Formula  Symmetry  Theory  Formation energy [eV/atom]
Sc4CoZn  C2/c  r2SCAN  -0.2